Calculated properties

A neutral Te-on-Sn antisite in Pb3SnSeTe3 (space group Pmm2) (32-atom cell, from the pure elements) was studied in GGA-PBEsol (remark: doubtful), where its formation energy equals 1.38 eV.
Neutral Oᵢ in WC-type ZrSe (54-atom cell, Se-rich) was studied in MACE-MPA-0 (machine-learned potential), where its formation energy equals -3.05 eV.
Within GGA-PBEsol, neutral Va(Sc) in ScHfAg₄ intermetallic (space group #123) (24-atom cell, from the pure elements) is found to have a formation energy of 2.84 eV.
Within r2SCAN+D3(BJ), a neutral V vacancy in ZrVPt6 (space group P4/mmm) (32-atom cell, from the pure elements) is found to have a formation energy of 2.16 eV.
Neutral Va(In) (next to 1 Hg, 2 Se and 3 Te) in In₄HgSeTe₂ (space group #10) (32-atom cell, from the pure elements) was studied in vdW-DF-cx (remark: doubtful: it includes the strain energy of another functional's geometry), where its formation energy equals 1.00 eV.
Neutral Co(Pd) in cobalt palladium oxide (CoPdO₃) (space group #148) (40-atom cell, from the pure elements) was studied in r²SCAN (remark: doubtful: the cells may be in different spin or electronic states, so their differences needn't come from the stated change), where its formation energy equals -2.99 eV.
Neutral Cuᵢ in La₃SO₃ (space group #148) (28-atom cell, from the pure elements) was studied in HSE (remark: doubtful: the run may have ended in a false, metastable or unconverged electronic or spin state), where its formation energy equals 1.09 eV.
Within r²SCAN, neutral Ta(W) (site 1 of 4) in Ta₂W₄Mo intermetallic (space group #8) (28-atom cell, from the pure elements) is found to have a formation energy of -0.08 eV.
A neutral H interstitial in CsH4AlO2F4 (space group C2/c) (24-atom cell, from the pure elements) was studied in optPBE-vdW (remark: doubtful: it includes the strain energy of another functional's geometry), where its formation energy equals 2.62 eV.
A neutral Ga vacancy in Nb2GaC (space group R3m) (28-atom cell, from the pure elements) was studied in GGA-PBEsol, where its formation energy equals 3.01 eV.
Within r²SCAN, neutral Oᵢ in TiTa₅W₆ intermetallic (space group #12) (24-atom cell, from the pure elements) is found to have a formation energy of -2.83 eV.
Within HSE, neutral Pt(Al) (5-fold site) in BaPtAl₆ intermetallic (space group #123) (32-atom cell, from the pure elements) (remark: doubtful: it includes the strain energy of another functional's geometry) is found to have a formation energy of -1.97 eV.
Neutral Va(S) (next to 4 Cd) in magnesium cadmium sulfide (MgCd₂S₃) (space group #156) (24-atom cell, from the pure elements) was studied in r²SCAN, where its formation energy equals 3.09 eV.
Within MACE-MPA-0 (machine-learned potential), a neutral Fe-on-Ni antisite (next to 5 Co, 3 Fe and 4 Ni) in Fe2Co5Ni5 (space group C2/m) (36-atom cell, from the pure elements) is found to have a formation energy of 0.17 eV.
A neutral S vacancy in TiPt2S2Se4 (space group P-3m1) (36-atom cell, from the pure elements) was studied in rMS-RPBEl (remark: doubtful: it includes the strain energy of another functional's geometry), where its formation energy equals 1.99 eV.
Within GGA-PBEsol, a neutral Te vacancy (site 1 of 2) in Ge4SSeTe2 (space group R3m) (32-atom cell, from the pure elements) (remark: doubtful) is found to have a formation energy of 2.21 eV.